{"formula": "tungsten molybdenum nitride (W₂MoN₃)", "sg": "P6̄m2", "case": "(112̄0) surface plane, 7.1 Å thick film", "xc": "PBEsol", "avg. NN distance r_NN [Å]": 2.100, "slab thickness between the outermost nuclei [Å]": 5.553, "shortest interatomic contact [Å]": 2.041}
{"formula": "MgHfIr₂ intermetallic", "sg": "Fm3̄m", "case": "(110) surface plane, 11.2 Å thick film", "xc": "PBEsol", "E_vac − E_F [eV]": 4.47}